Computed values

[HSE06] RbCdTlCl6 (P312), on the lattice of CsCdTlCl6: mean distance to the closest neighbouring atom = 2.715 Å, avg. NN distance at the Rb site (6 neighbors) = 3.499 Å
[SCAN+rVV10] Rb2SeCl4IBr (I4mm), biaxially strained by +2.4% in the (110) plane: cell volume per atom = 31.0 A^3/atom
[PBEsol] ZnPt2In (Pmm2), +1% biaxial strain in the (010) plane: lowest optical-branch frequency at the BZ center (negative for an imaginary mode) = 55.75 1/cm
[BEEF-vdW] LiPtTi4 (P4/mmm): cell volume per atom = 16.8 A^3/atom
[HSE06] In6P3SbAs2 (C2/m) (remark: doubtful: the cell and its end members may not have kept one structure): excess enthalpy over a mechanical mixture of C2/m In2PSb and C2/m In2PAs = 7.591 meV/atom
[PET-OMat-S (machine-learned potential)] Ni2W (Immm): heat of formation = -0.08 eV per atom
[PBEsol] Pb3ZnS3Te (R3m): C13 = 22.50 GPa, C33 = 35.42 GPa, C44 = 13.82 GPa, Poisson's ratio ν_H in the Hill approximation = 0.335, polycrystalline longitudinal elastic wave velocity v_l = 2.835 km s⁻¹, speed of sound (shear waves, polycrystal) = 1.412 km s⁻¹
[rSCAN] Mo2NbTa (P4/mmm): D(E) averaged from about 0.2 eV below to about 0.2 eV above E_F = 0.592 states/eV per atom, ⟨v_F⟩ = 7.425 10⁵ m/s
[WC] AlYLi2O4 (I-42m): calculated band-gap energy = 5.08 eV
[PBEsol] TaLaCa2O6 (C2/m): heat of formation = -3.18 eV per atom
[PBEsol] MgMn2P2 (P-3m1) (remark: without LO-TO splitting): ω_max(Γ) = 443 1/cm
[r²SCAN] CaHe2TiF6 (Fm-3m): calculated band-gap energy = 5.38 eV